DFT results

r2SCAN+rVV10 run on HNMe2 adsorbed on α-cristobalite SiO2(101) with 4.9 single silanols per nm², non-dissociative adsorption, θ = 0.61 nm⁻² (remark: this method missed its lab check) finished: energy of adsorption, negative when adsorption is favorable = -0.89 eV